Computed values

- CuNaSe$_2$ in No. 58, temperature: 600, bands: hse06, carriers: holes, doping: 19: strained cells' stresses (r2SCAN+rVV10) longitudinal elastic modulus (AMSET input) 55 GPa
- In$_2$CaP$_2$ in No. 194: G0W0@r2SCAN (with r2SCAN's spin-orbit coupling added) calculated min. direct gap (G0W0, incl. SOC) 1.43 eV, calculated direct QP gap minus fundamental QP gap (G_0W_0, SOC included) 0.12 eV
- Nb$_2$Tl$_5$S$_4$Br$_9$ in No. 71: r2SCAN+rVV10 total magnetic moment per atom 0.00 Bohr magnetons per atom
- BiO$_4$I in No. 29: DD-r2SCANH with spin-orbit coupling difference between the lowest direct and fundamental band gaps (E$_{dir}$ − E$_g$) in DD-r2SCANH 0.25 eV
- MoTi$_4$Se$_4$ in No. 87: r2SCAN width of the energy window where the principal components of Re ε differ in sign 0.00 eV, C* 8, lightness in CIE L*a*b* colour space 77, CIELAB red–green component -1, b* 8, smallest eigenvalue of the plasma frequency tensor 2.33 eV
- HfScN$_2$ in No. 166: the Boltzmann equation for a metal (on r2SCAN's electron-phonon coupling, with PBEsol's spin-orbit correction) electronic mean free path ℓ at T = 300 K from r²SCAN, with any spin–orbit coupling correction included 9.7 nm, resistivity due to electron-phonon scattering at 300 K 11.17 uOhm cm, electrical resistivity of a square nanowire 8 nm wide at 300 K (r2SCAN, with any SOC correction) 25.1 uOhm cm, Drude momentum relaxation time of electrons at 300 K in r2SCAN, with any spin-orbit coupling correction included 9.6 fs, maximum-to-minimum directional resistivity ratio from r2SCAN with any spin-orbit coupling correction 1.01, r2SCAN electron-phonon resistivity at 300 K in the lowest-resistivity direction, including any SOC correction 11.06 uOhm cm
- MoNbTe$_4$ in No. 187, gap: HSE06, wavelength: 365, period: 100, width: 30, height: 150: r2SCAN, with independent particles refractive index n of the film at 365 nm 3.73, Im(ñ) of the film at 365 nm 1.89
- Ni$_4$CuS$_8$(311) in No. 216: r2SCAN surface energy 0.55 J m⁻²
- RuCoSc in No. 63: r2SCAN formation energy -0.33 eV per atom
- K$_4$U$_5$O$_{21}$Te$_2$ in No. 2: AMSET without the carriers' screening of phonons (r2SCAN's bands fitted to HSE06's, with spin-orbit coupling) μ$_n$ at 900 K from AMSET 0.0 cm² V⁻¹ s⁻¹, peak n-type thermoelectric power factor S²σ at 900 K from AMSET 0.1 μW/(cm K²), AMSET-predicted Seebeck coefficient α at 900 K for 10¹⁹ cm⁻³ electron doping -587 uV/K, peak dimensionless figure of merit for electron carriers at 900 K with an assumed phonon thermal conductivity κ$_{ph}$ 0.01, second-best-axis μ$_n$ at 900 K computed with AMSET 0.0 cm² V⁻¹ s⁻¹, 1/τ$_{POP}$ (electrons, pure crystal, 900 K) 2535.2 per ps
- SnMg$_2$S$_4$ in No. 62: Boltzmann equation in r2SCAN ratio of coherence conductivity κ$_c$ to total lattice thermal conductivity κ$_L$ at 300 K (BTE with the r2SCAN functional) 10.71 %, lattice thermal conductivity anisotropy ratio κ$_{max}$/κ$_{min}$ at 300 K (BTE, r2SCAN) 1.82, 300 K lattice thermal conductivity (LTC) in the lowest-κ direction from r2SCAN Boltzmann transport calculations 1.90 W/mK, mean relative phonon linewidth at 300 K (r2SCAN) 2.2 %, isotropic average of the lattice thermal conductivity tensor at 300 K (Boltzmann transport, r2SCAN meta-GGA) 2.73 W/mK
- Ga$_2$MgSiN$_4$ in No. 121: HISS calculated bandgap energy E$_g$ from HISS 5.13 eV, calculated HISS minimum direct gap minus fundamental gap 0.15 eV
- Ga$_2$Sr$_3$O$_6$ in No. 64: HSE06 calculated direct gap E$_g$^dir 3.23 eV
- ZnC$_3$O$_3$N$_5$H$_5$ in No. 9: r2SCAN+rVV10 density 2.33 g/cm3, ΔE vs. competing phases 60 meV/atom, E$_{coh}$ per atom 4.65 eV per atom
- K5NaNi5(P2O7)4 in P1: Meep, on r2SCAN+U with the gap of HSE06 wire-grid PER at 193 nm 2.1 dB, transmittance of the wire-grid polariser at a wavelength of 193 nm 83 %
- argutite (GeO$_2$): r2SCAN+U density 6.22 g/cm3, ΔE vs. competing phases -472 meV/atom; vs lab value: density 6.239 g/cm³ (tetragonal, 298 K)